Simulation summary

| formula | symmetry | theory | elastic constant (C11) [GPa] | elastic constant (C12) [GPa] | elastic constant (C44) [GPa] |
|---|---|---|---|---|---|
| La6Pd13Zn4 | Im-3m | r2SCAN | 139 | 89.0 | 46.5 |